DFT results

tetragonal zinc phosphide(101)
functional: the study of adsorption in HSE06+D4 (starting from r²SCAN's structures)
adsorption energy of CO by HSE06+D4: -0.33 eV

monoclinic Sc₄V₆C₉ [Pm, monoclinic], treated as non-magnetic
functional: r2SCAN
formation energy: -0.57 eV/atom

cubic Sc₃WRu₄(321) [Im3̄m, cubic]
functional: r2SCAN
surface energy: 2.49 J/m2

tetragonal BaSc₂HfInCO [P4/nmm, tetragonal]
functional: r2SCAN
volume: 20.6 Å³/atom

orthorhombic ThCo₂AsN [Cmcm, orthorhombic]
functional: r2SCAN
formation energy: -0.82 eV/atom

LiSn2O3(OH)3 [Cm]
functional: HSE06+D3
strongest Raman line above 50 cm⁻¹ in HSE06: 2503 cm⁻¹
scattering efficiency of the strongest Raman line above 50 cm⁻¹ in HSE06: 208.8 10⁻⁹ per cm and steradian
scattering efficiency of all the Raman lines above 50 cm⁻¹, longitudinal ones aside, in HSE06: 478.9 10⁻⁹ per cm and steradian
share of the strongest Raman line in the spectrum's area, in HSE06: 44 %
highest vibration at Γ, without the longitudinal shift, in HSE06: 2531 cm⁻¹

HgTiS2 [R-3m], (0001) surface, another cut
functional: r2SCAN
remark: perhaps lowered by a distortion
surface energy: 0.18 J/m2

monoclinic K₂Ti₃O₆ [P2₁/m, monoclinic]
functional: r2SCAN
magnetic moment: 0.00 μB/atom

orthorhombic Mg₁₉Cd₅Te₂₃ [Amm2, orthorhombic]
functional: r²SCAN+rVV10
volume: 32.9 Å³/atom

tetragonal Pd₄ZnIn₃ [P4/mmm, tetragonal]
functional: r2SCAN
volume: 16.6 Å³/atom

monoclinic Ag₈Cd₃InCmSn₃Te₁₂S₄ [Pm, monoclinic]
functional: r²SCAN+rVV10
density: 6.13 g/cm³
energy above competing phases: 98 meV/atom
cohesive energy: 3.13 eV/atom

monoclinic LaSCl (lanthanum sulfide chloride) [P2₁/c, monoclinic], (100)-oriented surface
functional: r²SCAN+rVV10
surface energy: 0.41 J/m2

hexagonal Mg₂TiO₃ [P6̄m2, hexagonal]
functional: a learned potential, on a structure that the potential relaxed and DFT didn't
volume by a learned potential, on a structure that it relaxed and DFT didn't: 9.27 Å³ per atom
formation energy by a learned potential, on a structure that it relaxed and DFT didn't: -2.915 eV per atom
energy above rivals by a learned potential, on a structure that it relaxed and DFT didn't: 87 meV per atom

trigonal Ta₆CN₂(21̄1̄1) [P3̄1m, trigonal]
functional: r2SCAN
surface energy: 3.01 J/m2

monoclinic Sr₃C₄Te [C2/m, monoclinic]
functional: r2SCAN
magnetic moment: 0.00 μB/atom

triclinic Zr₁₆O₇N₁₇ [P1, triclinic]
functional: r2SCAN
density: 5.75 g/cm³
energy above competing phases: 39 meV/atom
cohesive energy: 7.08 eV/atom
states at Fermi level: 0.25 per eV per atom

orthorhombic Li₅Mg₂Cd₂ZnTe₅Br₅ [Pmm2, orthorhombic]
functional: r2SCAN
magnetic moment: 0.00 μB/atom

monoclinic CsRbGaAlSe₄ [C2, monoclinic]
functional: r2SCAN
volume: 33.6 Å³/atom

rhombohedral Gd₃InO₆(213̄1) [R3̄, rhombohedral]
functional: r2SCAN
surface energy: 1.25 J/m2

wolframite-type gallium tantalate(010)
functional: r2SCAN
ionization potential: 7.64 eV

Bi2TeS2 [R3m], (11-20) surface
functional: r²SCAN+rVV10
surface energy: 0.55 J/m2

tetragonal ScHfGe(001) [P4/nmm, tetragonal], slab: large
functional: r2SCAN
adsorption energy of H by r2SCAN: 0.04 eV

orthorhombic BaY₂Pd₃(010) [Cmcm, orthorhombic]
functional: RPBE
adsorption energy of O by RPBE: -0.79 eV

VAs2O5 [C2/c]
functional: r²SCAN+U
formation energy: -1.76 eV/atom